Calculated properties

With DFT (r2SCAN), we obtain for hexagonal C2SiZr (P6_3mc) a θD from the mean sound velocity of 475.9 K.
With DFT (PBEsol), we obtain for monoclinic lutetium(III) selenide (C2/m) a θD from the mean sound velocity of 232.8 K.
Calculations on InGa4Sb5 (Imm2) with PET-OMat-S (machine-learned potential) yield a θD from the mean sound velocity of 226.2 K.
With SevenNet-0 (machine-learned potential), we obtain for orthorhombic Cu2MnSe4Si (Fmm2) a θD from the mean sound velocity of 213.1 K.
Calculations on orthorhombic GeK2Mg3P4 (C222) with DFT (PBEsol) yield a θD from the mean sound velocity of 272.4 K.
With CAM-B3LYP+SOC, we obtain for K2InI5 (C2) a θD from the mean sound velocity of 78.83 K.
With DFT (PBEsol), we obtain for SrLa2ZnO5 (I4/mcm) a θD from the mean sound velocity of 374.8 K.
With GFN1-xTB (tight binding), we obtain for In4GaN5 (Imm2) a θD from the mean sound velocity of 310.3 K.
With DFT (PBEsol), we obtain for Zr2PtNiGe2 (R3m) a θD from the mean sound velocity of 359.7 K.
Calculations on orthorhombic AsIn3PSb (Imm2) with PET-MAD-S 1.6 (machine-learned potential) yield a θD from the mean sound velocity of 233.3 K.
With DFT (PBEsol), we obtain for hcp lead a θD from the mean sound velocity of 116.6 K. Experimentally, Pb (Fm-3m) has a Debye temperature of 88 K (approximate value).
With DFT (PBEsol), we obtain for trigonal As2In6N3P (P31m) a θD from the mean sound velocity of 253.3 K.